Simulation summary

With r²SCAN + T-matrix, we obtain for zirconium replacing boron (Zr_B) in c-boron nitride (neutral charge state with 1 unpaired electron) (remark: not checked against measurements; leaves out scattering by the defect's spin or reorientation; the force constants are rough) a lowest resonant phonon-scattering frequency (sharp or broad, from the scattering phase shifts) of 3.4 THz. Calculations on Mn on a lattice site in cubic diamond (carbon) (charge state +1, 2 unpaired electrons) with HSE06 (partly with r²SCAN force constants) + T-matrix (remark: not checked against measurements; leaves out scattering by the defect's spin or reorientation; from a small supercell, whose images affect the defect strongly) yield a lowest resonant phonon-scattering frequency (sharp or broad, from the scattering phase shifts) of 6.7 THz.